r2SCAN-L predicts that a substitutional lithium impurity at the silver site in YRhAuAg [Pmmm] (1 in 8) (remark: doubtful) has a D(E) averaged from about 0.4 eV below to about 0.4 eV above EF of 0.244 states/eV per atom.
BEEF-vdW predicts that a neutral Co-on-Cr antisite in V2CrCo [P4/mmm] (32-atom cell) has a D(E) averaged from about 0.4 eV below to about 0.4 eV above EF of 0.988 states/eV per atom, a spin polarization near EF of 31.08 %, a total spin moment ms of the cell of 10.45 μ_B and a largest atomic spin magnetic moment of 1.100 μ_B.
HSE12s gives a substitutional silicon impurity at the carbon site (6-fold site) in Cr3C2 [Cmcm] (1 in 12) (remark: doubtful: this method may have relaxed the cell to another structure than the given one) a D(E) averaged from about 0.4 eV below to about 0.4 eV above EF of 0.381 states/eV per atom.
WC predicts that CaScSe2 [P4/nmm] has a D(E) averaged from about 0.4 eV below to about 0.4 eV above EF of 0.408 states/eV per atom.